First-principles data

| Crystal | Symmetry | Case | Method | Result |
|---|---|---|---|---|
| HfNiZn11 | P-1 | neutral Zn vacancy (next to 2 Ni and 8 Zn), 26-atom cell, from the pure elements | DFT (PBEsol) | formation enthalpy 1.06 eV |
| KSe | P-62m | neutral Se monovacancy (VSe) (site 1 of 2), calculated in a cell of 36 atoms | DFT (r2SCAN) | mean radial shift ⟨Δr⟩ of the defect's first neighbours (negative if inward) -1.053 Å; maximum host-atom displacement 1.053 Å |